β-Si3N4(0001) surface with 6.0 F and 6.0 NH per nm², surface F atom (bonded to Si, and to Hf of the adsorbate; 0.1 Å below the adsorbate-free surface's top heavy atom) beside intact adsorbed HfF4, adsorption density 0.67 nm⁻² / r²SCAN+rVV10 / bond length F-Si 1.63 Å / bond length F-Hf (to the adsorbate) 2.31 Å
bond-breaking attack of HF with H3O⁺ on the Si–Si bond of the Si model cluster Si(SiH3)3-SiH3 in water, adduct-free direct pathway, 1 M etchant as a preformed complex, 3 added explicit waters / ωB97M-V/C-PCM//B3LYP-D4 (remark: this method missed its lab check) / Gibbs energy of the reactant complex relative to the separated reactants (25 °C) 38.3 kJ/mol / Gibbs energy of the transition state relative to the separated reactants (Si-F forms, Si-Si breaks and 3 H transfers, 25 °C) 193.1 kJ/mol / Gibbs energy of the product complex relative to the separated reactants (25 °C) -25.3 kJ/mol
gaseous trichlorosilane (SiHCl3), Cl atom (bonded to Si; one of 3 alike), free gas-phase molecule / all-electron r²SCAN ΔSCF on r²SCAN+rVV10 geometries / core-level Cl 2p3/2 binding-energy shift (relative to Cl bonded to H in gaseous HCl) -0.76 eV
monoclinic ZrO2 (space group P21/c), C on O's site next to Hf on Zr's site, charge -1, spin 1/2, on the O site with 4 Zr at a mean 2.21 Å, about C1 symmetry, nucleus: O with 4 Zr at 2.13 to 2.32 Å, 2.7 Å from the atom with the most spin / DFT-HSE06 (remark: this charge is never the stable one) / principal ¹⁷O hyperfine value (smallest in size) -11.6 MHz / principal ¹⁷O hyperfine value (middle in size) -11.8 MHz / principal ¹⁷O hyperfine value (largest in size) -27.4 MHz / core-polarization part of the isotropic ¹⁷O hyperfine coupling 3.96 MHz
amorphous oxide with a metal composition of In:Ga:Zn = 4:1:1, O atom (bonded to 2 In and 1 Ga; 2.66 Å from the defect) at interstitial H (charge -1; as H on metal; nearest metals Zn at 1.6 Å, In at 2.4 Å, Ga at 2.9 Å, In at 3.0 Å and In at 3.0 Å) / DFT-r2SCAN (remark: not checked against measurements; a learned potential made the glass; usually not the lowest form at this charge; without the cell's charged background, about 0.2 eV higher per unit of positive charge; with the core hole its sign may differ) / initial-state O 1s binding-energy shift (relative to its element's mean in the defect-free film) -0.25 eV / initial-state O 1s binding-energy shift (relative to the same atom without the defect) -0.16 eV
bare, unpassivated (001) surface of the monoclinic polymorph of HfO2, surface Hf atom (bonded to 6 O; 0.9 Å below the adsorbate-free surface's top heavy atom) beside intact adsorbed trisilylamine, adsorption density 0.95 nm⁻² / HSE06 ΔSCF on r²SCAN+rVV10 geometries (remark: its lab check passed, but had no case like this; the surface is metastable, as it has a lower form; its calibration, in a metal, may not carry over; at best metastable, as a reacted form is lower; a bond of the surface opens; less sure for a transition metal in a compound) / core-level Hf 4f7/2 binding energy (from the vacuum level of the adsorbate-free surface, calibrated to one measured line) 22.21 eV
the reaction C2H2* → 2 CH* on Al/Co-terminated CoAl(110) precovered with 4.4 CO per nm², 0.91 nm² cell / RPBE//rev-vdW-DF2 (remark: not checked against measurements) / reaction energy (each species adsorbed separately) 0.78 eV
HfZrO4 (space group Pc), La on Zr's site next to La on Zr's site, polar orthorhombic phase, Hf and Zr in alternate (001) planes, charge -1, spin 1/2, about C1 symmetry, nucleus: O with 2 Hf at 2.08 to 2.13 Å and 2 La at 2.30 to 2.39 Å, 4.59 Å from the atom with the most spin / DFT-HSE06 (remark: this charge is never the stable one) / principal ¹⁷O hyperfine value (smallest in size) -1.53 MHz / principal ¹⁷O hyperfine value (middle in size) -1.56 MHz / principal ¹⁷O hyperfine value (largest in size) -11.0 MHz / core-polarization part of the isotropic ¹⁷O hyperfine coupling 2.60 MHz
GaN in the NaCl (B1) structure containing 8.33% beryllium and 8.33% zirconium on the metal sites, zero pressure, one Ga40Be4Zr4N48 SQS / r²SCAN+rVV10 (remark: not checked against measurements) / lattice constant a 4.251 Å
Si(111)-H (one H per top Si atom) with Br substituted for H at 5.2 nm⁻², one impact of a neutral 25 eV Ar atom, straight down the normal, aimed 0.73 Å off the Br atom sitting 2.2 Å above the top and 0.72 Å off the Si atom at the top, slab at 0 K / r²SCAN+rVV10 on r²SCAN geometries (remark: not checked against measurements; one trajectory, not a mean) / lasting energy change (of the relaxed slab and whatever left it, at rest, over the untouched slab and the free projectile) 4.43 eV
(N_O + H) near the a-SiO2/a-InGaZnO4 interface (model 2), 3.5 Å deep in a-InGaZnO4, measured from interface 2 / DFT-HSE06 (remark: one site in one model; a metastable level; the passivant doesn't stay bonded at the defect; includes a wider rearrangement of the stack; an unsure charge correction; its depth differs with its charge; this method missed its lab check) / transition level above valence band of amorphous InGaZnO4 (+6/+5) 1.15 eV / transition level above valence band of amorphous InGaZnO4 (+4/+3) 1.30 eV
Ir(CH2CHCH)* → Ir* + CH2CHCH* (IrAl(110), Al/Ir-terminated, precovered with 5.9 Al(CH3) nm⁻²), A = 1.02 nm² / harmonic transition-state theory on RPBE//rev-vdW-DF2 (remark: the saddle is mainly another motion than the bond's breaking) / log10 of the backward rate constant in s⁻¹ (300 °C, per site at unit coverages) 1.6
the gas-phase ion-pair formation e⁻ + MoCl2(NMe2) → MoCl2⁻ + NMe2⁺ (rearranged) + e⁻ / B2GP-PLYP-D3(BJ)//ωB97X-D3(BJ) (remark: not checked against measurements) / thermochemical threshold energy at 0 K 6.92 eV
one chromium atom adsorbed on a 1T-phase PtSe2 monolayer / transition-state theory on r²SCAN+rVV10 (remark: this method missed its lab check on barriers; may depend on the cell and k-mesh; assumes that the spin changes freely along the path) / rate per path of hopping in the easiest direction (25 °C) 8.8e+08 s⁻¹ / rate per path of hopping in the easiest direction (100 °C) 4.7e+09 s⁻¹ / rate per path of hopping in the easiest direction (250 °C) 3.1e+10 s⁻¹ / rate per path of hopping in the easiest direction (400 °C) 9e+10 s⁻¹
GaF3(01-12) at its sixfold site, reaction Ga(C2H5)3* → Ga vacancy + Ga(C2H5)3(g) at a top Ga atom (originally bonded to 6 F), 2.01 nm² cell / HSE06-D3(BJ)//r²SCAN+rVV10 (remark: not checked against measurements; a state may be metastable) / desorption energy of the etch product 2.85 eV
near-interface oxygen vacancy in a-HfO2/a-Al2O3, 1.9 Å deep in a-Al2O3, measured from interface 1 / TASK (remark: one site in one model; shallow levels aren't counted; a lower structure may be missing) / stable charge with the Fermi level at the VBM of amorphous HfO2 2 e / stable charge with the Fermi level at the CBM of amorphous HfO2 0.00 e
CH3* on Ru(0001) at an acac precoverage of 2.5 nm⁻², 1.59 nm² cell, acac: acetylacetonate / r²SCAN+rVV10//rev-vdW-DF2 (remark: the same calculation in rev-vdW-DF2 missed its lab check on clean surfaces) / adsorption energy (negative if bound) -2.45 eV
otherwise clean Si0.5Ge0.5(001)-(2×1) coherently strained to Si (−2.0% strain), reaction In(CH3)2* → InCH3* + CH3* (decomposition of an adsorbed fragment; the group's CH3 moves to a surface Si atom that is three or more bonds from its site, and its In atom bonds to a surface Si atom that is two bonds from its site) at the two atoms of one dimer (Si-In(CH3)2 and Si-CH3), surface supercell of 2.36 nm² / rev-vdW-DF2//r²SCAN+rVV10 (remark: r2SCAN+rVV10 missed its lab check on barriers; a state with two lone dangling bonds may have a lower, spin-polarized form; one random arrangement of the alloy) / activation barrier (from the start of the path) 0.13 eV / reverse barrier 1.16 eV
Ni3Si (space group Pm-3m), Sc on Si's site, rich limits set by the pure elements or spontaneous vacancies, ignoring other compounds / optB86b-vdW on r²SCAN geometries (remark: not checked against measurements) / solution energy (Ni-rich, Sc from bulk Sc) -1.39 eV / solution energy (Si-rich, Sc from bulk Sc) 0.41 eV
amorphous In-Ga-Zn oxide (In:Ga:Zn = 3:1:1), O atom (bonded to 2 In and 1 Ga; 2.49 Å from the defect) at interstitial H (charge -1; as H on metal; nearest metals Zn at 1.6 Å, Ga at 1.8 Å, In at 3.1 Å, In at 3.3 Å and In at 3.3 Å) / HSE06 on r²SCAN geometries (remark: such values missed their lab check; a learned potential made the glass; usually not the lowest form at this charge) / quadrupole coupling C_Q of ¹⁷O 6.41 MHz
BN (boron nitride) (space group F-43m, no. 216), interstitial bromine diffusion, path: the lowest for long-range travel, charge -1 / DFT-HSE06 (remark: a rival form or path lies close; not checked against measurements) / migration volume (positive if pressure raises the barrier) -2.3 Å³ / slope of the migration barrier with tensile biaxial strain in the (001) plane (minimum over orientations) 51 meV/% / slope of the migration barrier with tensile biaxial strain in the (001) plane (maximum over orientations) 117 meV/% / slope of the migration barrier with tensile strain under uniaxial stress along [110] (minimum over orientations) -93 meV/% / slope of the migration barrier with tensile strain under uniaxial stress along [110] (maximum over orientations) 145 meV/%
one Cl atom replacing one O atom in amorphous In-Zn oxide (In:Zn atomic ratio 1:3), site: O, original first shell: 3 Zn at 1.95/1.98/2.01 Å + 1 In at 2.22 Å / DD-PBE0 (remark: a learned potential made the glass; not checked against measurements; one site in one model) / Fermi level, counted upwards from the conduction band minimum, at which the ion takes two electrons and parts into a neutral O vacancy and a distant ion (charge +1) 0.68 eV
indium zinc oxide (amorphous, 1 In per 2 Zn), O atom (bonded to 3 In; 2.99 Å from the defect) at interstitial H (charge -1; as a hydroxyl; nearest metals In at 2.4 Å, Zn at 2.5 Å, Zn at 2.5 Å, In at 2.6 Å and Zn at 3.4 Å) / LAK on r²SCAN geometries (remark: such values missed their lab check; a learned potential made the glass; it may ionize in a larger cell; metals trap two of the electrons, and in HSE06 such forms are almost never as stable as charge +1) / quadrupole coupling C_Q of ¹⁷O 4.83 MHz
3C-silicon carbide (space group F-43m, no. 216), Mo_{Si} defect, 3C polytype, charge 0, spin 1, about Td symmetry, nucleus: Si with 4 C at 1.87 to 1.89 Å, 3.12 Å from the atom with the most spin, mean of 12 alike / r²SCAN on HSE06 geometries (remark: the isotropic part lacks core polarization) / isotropic ²⁹Si hyperfine coupling a -26.4 MHz / axial ²⁹Si hyperfine coupling b (A∥ = a + 2b) -1.47 MHz